Simulation summary

With BEEF-vdW, we obtain for a neutral Li vacancy in Rb2LiAlH6 (space group P-3m1) (60-atom cell, from the pure elements) (remark: doubtful: it includes the strain energy of another functional's geometry) a formation enthalpy of 2.87 eV.

With HSE03, we obtain for a (10-10)-oriented Pd6Ge2Sb surface (space group P-62m, #189) (6.2 Å thick film) (remark: doubtful: it includes the strain energy of another functional's geometry) a γ_surf of 1.31 J/m².

With DFT-PBEsol, we obtain for Ta substituting for Ti in HfTiMoSi6 (space group P2) (1 in 4) a substitution energy E_sub of 0.25 eV.

With HSE12s, we obtain for a (11-20)-oriented NaRhS2 surface (space group P-3m1, #164) (9.0 Å thick film) a calculated minimum direct energy gap of 1.361 eV.

Calculations on neutral V(Te) (site 1 of 2) in CsCrTe2 (space group R3m, #160) (simulation box of 28 atoms) with DFT (LDA) yield a net spin magnetisation per cell of 23 Bohr magnetons and a highest spin moment of any atom of 3.805 Bohr magnetons.

With OFR2, we obtain for Ni2Cu2Al3 (space group R3m, #160) a DOS near EF (about ±0.4 eV) of 0.555 states/eV per atom.

Calculations on neutral Cl(i) in InSbCl6 (space group P312, #149) (24-atom supercell, referenced to the pure elements) with mBEEF (remark: doubtful: it includes the strain energy of another functional's geometry) yield a formation enthalpy of 1.70 eV.

With DFT-r2SCAN, we obtain for CaRhSb2 (space group P4/nmm) a formation energy of -0.75 eV atom⁻¹.